Calculated properties

We ran r²SCAN with semicore states on the 105 O atoms in amorphous multicomponent oxide with In, Ga and Zn cations in a mole ratio of 10:1:1 (quenched, defect-free, sample ID 7) (remark: such values missed their lab check; a learned potential made the glass) and found that its absolute oxygen-17 quadrupolar coupling C_Q averaged over all oxygen atoms is 3.11 MHz, its mean absolute ¹⁷O C_Q of the 42 OM3 sites (M = metal) is 4.35 MHz and its mean absolute ¹⁷O C_Q of the 62 OM4 sites (M = metal) is 2.31 MHz.